Calculated properties

Calculations on the (100) facet of lutetium silver sulfide LuAgS2 [Pnma] with DFT-r2SCAN (remark: perhaps lowered by a distortion) yield a surface formation energy of 0.6 J/m2. With r²SCAN+rVV10, we obtain for the (111) facet of Mg4ON2 [Fd-3m] a surface formation energy of 2.0 J/m2. With r²SCAN+rVV10, we obtain for the (001) facet of Bi2B3Br3 [I4/mcm] a surface formation energy of 0.2 J/m2. Calculations on the (011) facet of K2C2O4 (potassium oxalate) [Pbam] with r²SCAN+rVV10 yield a surface formation energy of 0.4 J/m2. Calculations on the (100) facet of B2AsP [P-4m2] with DFT-r2SCAN yield a surface formation energy of 1.8 J/m2. With DFT-r2SCAN, we obtain for the (310) facet of Sr12Ga4Al10O32Te [I-4] a surface formation energy of 1.0 J/m2. Calculations on the (001) facet of La3P2N [Pnma] with DFT-r2SCAN yield a surface formation energy of 0.9 J/m2. Calculations on the (02-21) facet of nickel cobalt telluride Ni4CoTe8 [P-3m1] (non-spin-polarized) with DFT-r2SCAN yield a surface formation energy of 0.4 J/m2. Calculations on the (331) facet of ZrOsIrAl intermetallic [F-43m] with DFT-r2SCAN (remark: may be polar) yield a surface formation energy of 2.8 J/m2. With DFT-r2SCAN, we obtain for the (001) facet of Ta4Ni2Rh7Pt7 intermetallic [P4/mmm] a surface formation energy of 2.0 J/m2. With r²SCAN+rVV10, we obtain for the (113) facet of yttrium indium selenide Y4In2Se7 [C2/m] (remark: perhaps lowered by a distortion) a surface formation energy of 0.7 J/m2. With r²SCAN+rVV10, we obtain for the (110) facet of ZrTiBi intermetallic [I4/mmm] a surface formation energy of 1.3 J/m2. Calculations on the (010) facet of RbOCN (rubidium cyanate) [Ima2] with DFT-r2SCAN yield a surface formation energy of 0.2 J/m2. With r²SCAN+rVV10, we obtain for the (100) surface of Ba2Ac2GeSe2S [Pmma] a surface formation energy of 0.5 J/m2. With r²SCAN+rVV10, we obtain for the (13-1) surface of LiLa3SnTe3 [Cc] (remark: may be polar) a surface formation energy of 0.7 J/m2. With DFT-r2SCAN, we obtain for the (11-2) surface of coesite (SiO2) [C2/c] a surface formation energy of 1.9 J/m2. Experimentally, SiO2 (amorphous) has a mean surface energy of 0.26 J/m² (siloxane (Si-O-Si) surface).